When an O atom (bonded to 1 In and 3 Zn; 2.91 Å from the defect) at interstitial H (charge -1; as H on metal; nearest metals Zn at 1.6 Å, Ga at 1.9 Å, Zn at 2.7 Å, Zn at 3.0 Å and Zn at 3.6 Å) in amorphous InGaZnO4 is calculated with r2SCAN meta-GGA (remark: such values missed their lab check; a learned potential made the glass; usually not the lowest form at this charge), the quadrupole coupling C_Q of ¹⁷O is 3.27 MHz and the field-gradient asymmetry η is 0.47.